With RPA@r2SCAN, we obtain for trigonal Hf3ZrN2Te2 (P3m1, No. 156) a heat of formation of -1.10 eV atom⁻¹. Calculations on monoclinic WSnTe4 (Cm, No. 8) with optB88-vdW (remark: doubtful: it includes the strain energy of another functional's geometry) yield a heat of formation of 0.07 eV atom⁻¹. Calculations on orthorhombic BaCa3Se4 (Imma, No. 74) with DFT (r2SCAN) yield a heat of formation of -2.27 eV atom⁻¹. Calculations on hexagonal WNi3 (P6_3/mmc, No. 194) with WC (remark: doubtful: it includes the strain energy of another functional's geometry) yield a heat of formation of -0.06 eV atom⁻¹. With DFT (LDA), we obtain for trigonal SiSb4S7 (P-3m1, No. 164) (remark: doubtful: it includes the strain energy of another functional's geometry) a heat of formation of -0.29 eV atom⁻¹. With DFT (r2SCAN), we obtain for tetragonal Co2PtAl3 (P4/mmm, No. 123) a heat of formation of -0.69 eV atom⁻¹. Experiment gives Ni3C (hexagonal, R-3c) a formation enthalpy of 0.0933 eV/atom (298 K). Calculations on rhombohedral Ni3C (nickel carbide) (R-3c, No. 167) with PET-OMat-S (machine-learned potential) yield a heat of formation of 0.03 eV atom⁻¹. With PET-OMAD-S (machine-learned potential), we obtain for hexagonal Ag6ZnGa (P-6m2, No. 187) a heat of formation of -0.04 eV atom⁻¹. With PET-OMat-S (machine-learned potential), we obtain for tetragonal Ru12Al2In (I4/m, No. 87) a heat of formation of 0.02 eV atom⁻¹. Calculations on monoclinic In6CN2 (C2/m, No. 12) with optB88-vdW (remark: doubtful: it includes the strain energy of another functional's geometry) yield a heat of formation of 0.41 eV atom⁻¹. With revTPSS, we obtain for monoclinic TaMo2Se6 (Cm, No. 8) (remark: doubtful: it includes the strain energy of another functional's geometry) a heat of formation of -0.74 eV atom⁻¹. With DFT (PBEsol), we obtain for monoclinic In4AsSb3 (Pc, No. 7) a heat of formation of -0.09 eV atom⁻¹.